DFT results

Compound & System & Functional & Remark & Result \\
\hline
pair of neutral Zr and Ba atoms in vacuum & lowest electronic state found, relative to the separate atoms & scalar-relativistic r2SCAN & not checked against measurements; r2SCAN's free Zr atom has a configuration that isn't the lowest in CCSD(T) & interaction energy (1.1 Å apart) 184.8 eV; interaction energy (1.2 Å apart) 125.5 eV; interaction energy (1.3 Å apart) 85.72 eV; interaction energy (1.4 Å apart) 57.94 eV; interaction energy (1.5 Å apart) 38.81 eV; interaction energy (1.6 Å apart) 25.84 eV \\
an isolated pair of neutral Rh and Xe atoms & lowest electronic state found, relative to the separate atoms & scalar-relativistic LDA & not checked against measurements & interaction energy (0.8 Å apart) 667.3 eV; interaction energy (0.9 Å apart) 423.2 eV; interaction energy (1 Å apart) 270.8 eV; interaction energy (1.1 Å apart) 172.4 eV; interaction energy (1.2 Å apart) 110.1 eV; interaction energy (1.3 Å apart) 70.67 eV \\
pair of neutral Kr and Pt atoms in vacuum & lowest electronic state found, relative to the separate atoms & scalar-relativistic ωB97M-V & not checked against measurements; lacks spin-orbit coupling, which matters here & interaction energy (1.1 Å apart) 144.2 eV; interaction energy (1.2 Å apart) 91.28 eV; interaction energy (1.3 Å apart) 58.14 eV; interaction energy (1.4 Å apart) 36.99 eV; interaction energy (1.5 Å apart) 23.32 eV; interaction energy (1.6 Å apart) 14.45 eV \\
pair of neutral Cr and Ni atoms in vacuum & lowest electronic state found, relative to the separate atoms & scalar-relativistic MP2 & not checked against measurements & interaction energy (1.4 Å apart) 7.187 eV; interaction energy (2 Å apart) -0.463 eV \\
pair of neutral Te and Cs atoms in vacuum & lowest electronic state found, relative to the separate atoms & scalar-relativistic CCSD(T) & not checked against measurements & interaction energy (0.8 Å apart) 811.9 eV; interaction energy (0.9 Å apart) 522.5 eV; interaction energy (1 Å apart) 341.4 eV; interaction energy (1.1 Å apart) 230.0 eV; interaction energy (1.2 Å apart) 158.9 eV; interaction energy (1.3 Å apart) 111.9 eV \\
pair of neutral Mo and Bi atoms in vacuum & lowest electronic state found, relative to the separate atoms & scalar-relativistic MP2 & not checked against measurements; lacks spin-orbit coupling, which matters here & interaction energy (2 Å apart) 3.506 eV; interaction energy (2.2 Å apart) 0.272 eV; interaction energy (2.4 Å apart) -0.982 eV \\
pair of neutral He and Cd atoms in vacuum & lowest electronic state found, relative to the separate atoms & scalar-relativistic CCSD(T) & not checked against measurements & interaction energy (1.3 Å apart) 6.956 eV; interaction energy (1.4 Å apart) 4.941 eV; interaction energy (1.5 Å apart) 3.586 eV; interaction energy (1.6 Å apart) 2.652 eV; interaction energy (1.8 Å apart) 1.511 eV; interaction energy (2 Å apart) 0.885 eV \\
pair of neutral Mn and In atoms in vacuum & lowest electronic state found, relative to the separate atoms & scalar-relativistic r2SCAN & not checked against measurements & interaction energy (0.7 Å apart) 595.6 eV; interaction energy (0.8 Å apart) 359.6 eV; interaction energy (0.9 Å apart) 230.0 eV; interaction energy (1 Å apart) 151.4 eV; interaction energy (1.1 Å apart) 100.5 eV; interaction energy (1.2 Å apart) 67.17 eV \\
pair of neutral B and Al atoms in vacuum & lowest electronic state found, relative to the separate atoms & scalar-relativistic MP2 & not checked against measurements & interaction energy (1.3 Å apart) 7.307 eV; interaction energy (1.4 Å apart) 3.994 eV; interaction energy (1.5 Å apart) 1.713 eV; interaction energy (1.6 Å apart) 0.212 eV; interaction energy (1.8 Å apart) -1.260 eV \\
pair of neutral O and Cu atoms in vacuum & lowest electronic state found, relative to the separate atoms & scalar-relativistic LDA & not checked against measurements & interaction energy (0.9 Å apart) 42.72 eV; interaction energy (1 Å apart) 23.25 eV; interaction energy (1.1 Å apart) 11.11 eV; interaction energy (1.2 Å apart) 3.761 eV; interaction energy (1.3 Å apart) -0.475 eV; interaction energy (1.4 Å apart) -2.771 eV \\
pair of neutral Ga and In atoms in vacuum & lowest electronic state found, relative to the separate atoms & scalar-relativistic PBE0 & not checked against measurements & interaction energy (0.3 Å apart) 9349.3 eV; interaction energy (0.35 Å apart) 6262.9 eV; interaction energy (0.4 Å apart) 4398.1 eV; interaction energy (0.45 Å apart) 3145.0 eV; interaction energy (0.5 Å apart) 2235.5 eV; interaction energy (0.6 Å apart) 1204.8 eV \\
pair of neutral Mo and Tl atoms in vacuum & lowest electronic state found, relative to the separate atoms & scalar-relativistic LDA & not checked against measurements & interaction energy (0.4 Å apart) 7749.6 eV; interaction energy (0.45 Å apart) 5406.4 eV; interaction energy (0.5 Å apart) 3865.5 eV; interaction energy (0.6 Å apart) 2127.3 eV; interaction energy (0.7 Å apart) 1239.6 eV; interaction energy (0.8 Å apart) 735.3 eV \\
an isolated pair of neutral Lu and W atoms & lowest electronic state found, relative to the separate atoms & scalar-relativistic Hartree-Fock & not checked against measurements & interaction energy (0.9 Å apart) 438.3 eV; interaction energy (1 Å apart) 261.6 eV \\
pair of neutral Sn and Hg atoms in vacuum & lowest electronic state found, relative to the separate atoms & scalar-relativistic PBE0 & not checked against measurements & interaction energy (0.9 Å apart) 526.3 eV; interaction energy (1 Å apart) 336.1 eV; interaction energy (1.1 Å apart) 219.2 eV; interaction energy (1.2 Å apart) 143.7 eV; interaction energy (1.3 Å apart) 93.50 eV; interaction energy (1.4 Å apart) 60.68 eV \\
pair of neutral Al and Pb atoms in vacuum & lowest electronic state found, relative to the separate atoms & scalar-relativistic PBE0 & not checked against measurements & interaction energy (0.6 Å apart) 891.6 eV; interaction energy (0.7 Å apart) 538.8 eV; interaction energy (0.8 Å apart) 338.2 eV; interaction energy (0.9 Å apart) 212.8 eV \\
pair of neutral Hf and Os atoms in vacuum & lowest electronic state found, relative to the separate atoms & scalar-relativistic PBE0 & not checked against measurements & interaction energy (0.45 Å apart) 7237.3 eV; interaction energy (0.5 Å apart) 5084.0 eV; interaction energy (0.6 Å apart) 2570.6 eV; interaction energy (0.7 Å apart) 1382.3 eV; interaction energy (0.8 Å apart) 777.9 eV; interaction energy (0.9 Å apart) 448.3 eV \\
pair of neutral Hf and Ta atoms in vacuum & lowest electronic state found, relative to the separate atoms & scalar-relativistic Hartree-Fock & not checked against measurements; lacks spin-orbit coupling, which matters here & interaction energy (1.8 Å apart) 6.101 eV; interaction energy (2 Å apart) 2.236 eV; interaction energy (2.2 Å apart) 0.894 eV \\
pair of neutral Ni and Tl atoms in vacuum & lowest electronic state found, relative to the separate atoms & scalar-relativistic CCSD(T) & not checked against measurements; lacks spin-orbit coupling, which matters here; less sure, as one determinant describes the pair poorly & interaction energy (1.5 Å apart) 19.62 eV \\
an isolated pair of neutral Ga and Lu atoms & lowest electronic state found, relative to the separate atoms & scalar-relativistic LDA & not checked against measurements & interaction energy (1.4 Å apart) 27.26 eV; interaction energy (1.5 Å apart) 17.83 eV; interaction energy (1.6 Å apart) 11.54 eV; interaction energy (1.8 Å apart) 4.478 eV; interaction energy (2 Å apart) 0.783 eV; interaction energy (2.2 Å apart) -1.104 eV \\
pair of neutral Y and Hg atoms in vacuum & lowest electronic state found, relative to the separate atoms & scalar-relativistic MP2 & not checked against measurements & interaction energy (0.35 Å apart) 10551.1 eV; interaction energy (0.4 Å apart) 7274.9 eV; interaction energy (1.1 Å apart) 171.4 eV; interaction energy (1.2 Å apart) 112.4 eV; interaction energy (1.3 Å apart) 74.98 eV; interaction energy (1.4 Å apart) 50.66 eV \\
pair of neutral Na and K atoms in vacuum & lowest electronic state found, relative to the separate atoms & scalar-relativistic ωB97M-V & not checked against measurements & interaction energy (0.125 Å apart) 10550.3 eV; interaction energy (0.15 Å apart) 7731.5 eV; interaction energy (0.2 Å apart) 4491.2 eV; interaction energy (0.25 Å apart) 2819.4 eV; interaction energy (0.3 Å apart) 1894.4 eV; interaction energy (0.35 Å apart) 1351.0 eV \\
pair of neutral Ti and Ir atoms in vacuum & lowest electronic state found, relative to the separate atoms & scalar-relativistic LDA & not checked against measurements; lacks spin-orbit coupling, which matters here & interaction energy (1 Å apart) 127.9 eV; interaction energy (1.1 Å apart) 73.54 eV; interaction energy (1.2 Å apart) 40.40 eV; interaction energy (1.3 Å apart) 20.03 eV; interaction energy (1.4 Å apart) 7.559 eV; interaction energy (1.5 Å apart) 0.147 eV \\
pair of neutral Al and P atoms in vacuum & lowest electronic state found, relative to the separate atoms & scalar-relativistic PBE0 & not checked against measurements & interaction energy (0.9 Å apart) 75.82 eV; interaction energy (1 Å apart) 51.42 eV; interaction energy (1.1 Å apart) 35.32 eV; interaction energy (1.2 Å apart) 24.04 eV; interaction energy (1.3 Å apart) 15.84 eV; interaction energy (1.4 Å apart) 9.849 eV \\
pair of neutral Mn and Ba atoms in vacuum & lowest electronic state found, relative to the separate atoms & scalar-relativistic CCSD(T) & not checked against measurements & interaction energy (1.6 Å apart) 12.30 eV; interaction energy (1.8 Å apart) 5.730 eV; interaction energy (2.4 Å apart) 1.585 eV; interaction energy (2.6 Å apart) 1.331 eV \\
an isolated pair of neutral Sc and Se atoms & lowest electronic state found, relative to the separate atoms & scalar-relativistic LDA & not checked against measurements & interaction energy (1.2 Å apart) 46.14 eV; interaction energy (1.3 Å apart) 29.54 eV; interaction energy (1.4 Å apart) 18.23 eV; interaction energy (1.5 Å apart) 9.930 eV; interaction energy (1.6 Å apart) 4.218 eV; interaction energy (1.8 Å apart) -2.309 eV \\
an isolated pair of neutral Na and Ar atoms & lowest electronic state found, relative to the separate atoms & scalar-relativistic LDA & not checked against measurements & interaction energy (0.4 Å apart) 955.8 eV; interaction energy (0.45 Å apart) 725.4 eV; interaction energy (0.5 Å apart) 539.7 eV; interaction energy (0.6 Å apart) 303.5 eV; interaction energy (0.7 Å apart) 181.3 eV; interaction energy (0.8 Å apart) 115.5 eV \\
pair of neutral Sn and I atoms in vacuum & lowest electronic state found, relative to the separate atoms & scalar-relativistic LDA & not checked against measurements & interaction energy (0.8 Å apart) 751.0 eV; interaction energy (0.9 Å apart) 477.5 eV; interaction energy (1 Å apart) 303.0 eV; interaction energy (1.1 Å apart) 194.5 eV; interaction energy (1.2 Å apart) 127.1 eV; interaction energy (1.3 Å apart) 84.46 eV \\
an isolated pair of neutral Si and Cu atoms & lowest electronic state found, relative to the separate atoms & scalar-relativistic r2SCAN & not checked against measurements & interaction energy (1.8 Å apart) -1.518 eV; interaction energy (2 Å apart) -2.469 eV \\
an isolated pair of neutral In and Sn atoms & lowest electronic state found, relative to the separate atoms & scalar-relativistic PBE0 & not checked against measurements & interaction energy (2.4 Å apart) -1.274 eV \\
an isolated pair of neutral Rb and I atoms & lowest electronic state found, relative to the separate atoms & scalar-relativistic Hartree-Fock & not checked against measurements & interaction energy (2.2 Å apart) 3.921 eV; interaction energy (2.4 Å apart) 0.683 eV; interaction energy (2.6 Å apart) -1.120 eV \\
pair of neutral Cs and Au atoms in vacuum & lowest electronic state found, relative to the separate atoms & scalar-relativistic Hartree-Fock & not checked against measurements & interaction energy (1.5 Å apart) 43.36 eV; interaction energy (1.6 Å apart) 29.10 eV; interaction energy (1.8 Å apart) 13.27 eV; interaction energy (2 Å apart) 6.091 eV; interaction energy (2.2 Å apart) 2.661 eV; interaction energy (2.4 Å apart) 0.884 eV \\
pair of neutral Ba and Os atoms in vacuum & lowest electronic state found, relative to the separate atoms & scalar-relativistic ωB97M-V & not checked against measurements & interaction energy (0.4 Å apart) 8876.1 eV; interaction energy (0.45 Å apart) 6172.8 eV; interaction energy (0.5 Å apart) 4447.5 eV; interaction energy (0.6 Å apart) 2460.4 eV; interaction energy (0.7 Å apart) 1415.0 eV; interaction energy (0.8 Å apart) 843.1 eV \\